Computed values

According to PBE0-D3(BJ)//ωB97X-D3(BJ), the reactant complex of the gas-phase oxidative addition Ir(MeCp) + SiH2Cl2 → Ir(SiH2Cl)(MeCp)Cl (spin triplet) (remark: not checked against measurements; strong spin-orbit coupling is left out) has a relative enthalpy ΔH at 298 K (isolated reactants taken as zero) of -14.6 kJ/mol.